[WC] CuSn4 (Ccce): density of states N(E) averaged over approximately EF ± 0.2 eV = 0.469 states/eV per atom
[DFT-r2SCAN] NiAs-type CrTe: density of states N(E) averaged over approximately EF ± 0.2 eV = 0.373 states/eV per atom, spin polarization P close to the Fermi level = 99.91 %, largest local spin magnetic moment μ_spin = 3.944 μ_B [measured: ordered moment = 2.45 μB (NiAs type, for Cr)]